Sc2NiAl3 (space group P-3m1) by rSCAN (remark: doubtful: it includes the strain energy of another functional's geometry) -> energy of mixing from ScAl and NiAl in the Pm-3m structure 160.2 meV/atom